Computed values

Task: estimate the r²SCAN result for Cu2Al2SeS3 (C2).
Answer: hole polaron mass 1.2 m_e

Task: estimate the r²SCAN shifted to the HSE06 gap result for Ba3CeNp2O9 (P-3m1).
Answer: refractive index at long wavelengths 2.10, electronic permittivity 4.40, refractive index at 589 nm 2.25, birefringence at long wavelengths 0.020, birefringence at 589 nm 0.051 and onset of direct absorption at 1 per μm 2.57 eV

Task: estimate the r²SCAN + SOC result for Zr2MnGa (P4/mmm).
Answer: orbital moments (spins along c, Zr) -0.016 μB, orbital moments (spins along c, Mn) -0.004 μB, orbital moments (spins along a, Zr) -0.010 μB and orbital moments (spins along a, Mn) 0.003 μB

Q: What does r²SCAN+rVV10 with HSE06 band edges give for Gd_Hg in MgHg2S3 (Imm2) (at the allowed chemical potentials that minimize its formation energy)?
A: The formation energy with Fermi level at valence band top (charge +1) is -0.04 eV and the formation energy with Fermi level at valence band top (charge 0) is 1.48 eV.

Task: estimate the AM05 result for bcc potassium.
Answer: elastic constant C33 3.9 GPa

Task: estimate the r²SCAN result for a-As0.13Te0.87.
Answer: static dielectric constant 25.596

Task: estimate the r²SCAN result for ScAu2Ga (P63/mmc).
Answer: quadrupole coupling size (Au) 72.6 MHz and highest NQR line (Au) 36.3 MHz

Task: estimate the r²SCAN result for ScHfFe2 (Fm-3m) (remark: With all its spins parallel, the crystal lies 12 meV per spin above this order in r2SCAN, which is far more than in the model. So its spins don't follow the model, and none of these values can be relied on).
Answer: Curie Weiss temperature 1260 K

Task: estimate the r²SCAN + SOC result for Co2Rh2Ir3 (C2/m).
Answer: orbital moments (spins along [−0.26 0 1], Co) 0.096 μB, orbital moments (spins along [−0.26 0 1], Rh) 0.002 μB and orbital moments (spins along b, Co) 0.086 μB

Q: What does r²SCAN + SOC give for Fe7Ni5 (Cmmm)?
A: The magnetic anisotropy constant is 0.18 MJ/m³, the magnetic anisotropy energy is 0.012 meV per magnetic atom, the magnetic anisotropy field is 0.22 T, the magnetic hardness parameter is 0.23 and the bound on the energy product is 313 kJ/m³.

Q: What does r²SCAN shifted to the HSE06 gap give for Ba8Ni6N7 (C2/c)?
A: The refractive index at 589 nm is 2.13.

Task: estimate the r²SCAN+rVV10 result for Ti3B4(001) [Immm]/SiO2(001) [P41212].
Answer: interface dipole -0.95 eV

Q: What does r²SCAN give for MnFe2Al3 (Pmmm)?
A: The plasma frequency is 2.77 eV, the rms Fermi velocity is 3.17 ×10⁵ m/s, the resistivity times mean free path is 22.5 ×10⁻¹⁶ Ω m², the lowest plasma frequency is 2.60 eV, the highest plasma frequency is 3.03 eV and the resistivity times mean free path along best axis is 19.6 ×10⁻¹⁶ Ω m².

Task: estimate the r²SCAN+rVV10 result for RbHgScCl6 (P-31c).
Answer: field gradient Vzz (Hg) 1.95 ×10²¹ V/m² and field gradient's asymmetry (Hg) 0.00

Task: estimate the r²SCAN + SOC result for holes in swedenborgite (NaBe4SbO7).
Answer: highest power factor over relaxation time (600 K) 25 ×10¹⁰ W/(m K² s) and highest power factor over relaxation time (900 K) 29 ×10¹⁰ W/(m K² s)

Task: estimate the r²SCAN with HSE06 band edges result for Fe_Sc in scheelite-type scandium vanadate (I41/a).
Answer: transition level above valence band (+3/0) 0.72 eV and transition level below conduction band (+3/0) 3.26 eV

Task: estimate the r²SCAN + SOC result for Y2MnCo3 (P63/mmc).
Answer: orbital moments (spins along c, Y) -0.010 μB, orbital moments (spins along c, Mn) -0.005 μB, orbital moments (spins along a, Y) -0.013 μB and orbital moments (spins along a, Mn) 0.015 μB

Q: What does r²SCAN give for the Mössbauer hyperfine parameters of 197Au in Zr3NiPtAuAl3 (P-6)?
A: The quadrupole splitting (Au) is -0.82 mm/s, the field gradient Vzz (Au) is -7.71 ×10²¹ V/m² and the field gradient's asymmetry (Au) is 0.00.

Q: What does HSE06 give for Nb on Hf's site next to interstitial O in monoclinic HfO2 (P21/c)?
A: The transition level above valence band (+3/+2) is 0.72 eV, the transition level below conduction band (+3/+2) is 5.01 eV, the transition level above valence band (-1/-2) is 4.25 eV and the transition level below conduction band (-1/-2) is 1.47 eV.

Task: estimate the HSE06 + SOC result for electrons in Ba3Sb2O6 (P-1).
Answer: Seebeck coefficient at 300 K (doping 1e+21 per cm³) -66 μV/K

Task: estimate the r²SCAN result for Sr6ZnIn (I4/mmm).
Answer: magnetic moment 0.00 μB/atom

Q: What does G0W0@PBE give for chalcopyrite copper gallium sulfide (r2SCAN-optimized structure)?
A: The calculated least direct gap is 2.08 eV.
Experimentally, CuGaS2 (I-42d) has a band gap of 2.43 eV.

Q: What does r²SCAN give for Ba3InSi (C2/m)?
A: The field gradient Vzz (In) is 12.4 ×10²¹ V/m², the field gradient's asymmetry (In) is 0.61, the quadrupole coupling size (In) is 231 MHz, the highest NQR line (In) is 37.3 MHz, the field gradient Vzz (Si) is -4.52 ×10²¹ V/m² and the field gradient's asymmetry (Si) is 0.57.

Task: estimate the r²SCAN result for Cs2Hg3CdF12 (R-3m).
Answer: quadrupole coupling size (Hg) 65.0 MHz and highest NQR line (Hg) 33.0 MHz

Q: What does r²SCAN + SOC give for CuCrGeS4 (Imma)?
A: The orbital moments (spins along a, Cr) is -0.016 μB and the orbital moments (spins along c, Cr) is -0.016 μB.

Task: estimate the r²SCAN result for TiV6Sn6 (P6/mmm).
Answer: states at Fermi level with spin-orbit coupling 0.41 per eV per atom

Task: estimate the r²SCAN + SOC result for Tl2TcBr6 (Fm-3m).
Answer: orbital moments (spins along c, Tc) 0.030 μB, orbital moments (spins along c, Br) 0.003 μB, orbital moments (spins along a, Tc) 0.030 μB and orbital moments (spins along a, Br) 0.003 μB

Task: estimate the r²SCAN + SOC result for FeRh5 (C2/m).
Answer: magnetic anisotropy constant 0.99 MJ/m³ and magnetic anisotropy energy 0.50 meV per magnetic atom

Q: What does r²SCAN with HSE06 band edges give for Cd_i in cadmium pyroborate (P-1) (at the allowed chemical potentials that minimize its formation energy) (remark: further charges may be stable)?
A: The formation energy with Fermi level at valence band top (charge +1) is 0.02 eV.

Task: estimate the r²SCAN + SOC result for electrons in the conduction band of Cu(C4H4N2)(SCN) (P21) (remark: The undoped crystal's own electrons and holes change the coefficient by 10 μV/K or more up to 10¹⁸ per cm³ at 900 K, and the second set's often at heavier doping and lower temperature too. Those values hang on the gap, and on giving electrons and holes the same relaxation time. r2SCAN usually makes a gap too narrow. HSE06 gives these bands a gap of 2.49 eV; The electrons are so heavy that they may hop rather than move in bands, which the calculation assumes).
Answer: Seebeck coefficient at 900 K (doping 1e+18 per cm³) -308 μV/K

Q: What does r²SCAN with HSE06 band edges give for interstitial O in spinel ZnGa2O4 (Fd-3m)?
A: The transition level below conduction band (-1/-2) is 0.11 eV.

Task: estimate the r²SCAN result for Mn2Co2Ir2GaAl (P-4m2).
Answer: quadrupole coupling size (Ir) 83.8 MHz and highest NQR line (Ir) 42.0 MHz